{"formula": "Ta2S5", "sg": "P2/m, No. 10", "case": "P = 3 GPa", "xc": "rev-vdW-DF2", "volume [Å³ per atom]": 23}
{"formula": "Zr3CN2", "sg": "P-3m1", "case": "+0.75% uniaxial strain along [1-100]", "xc": "GGA-PBEsol", "volume [Å³ per atom]": 12}